Calculated properties

formula	symmetry	theory	formation energy in the random phase approximation [eV/atom]	cohesive energy E_coh from ACFDT-RPA [eV/atom]
LiCdSb	F-43m	the RPA on formation and cohesion (on PBEsol's orbitals)	-0.45	2.15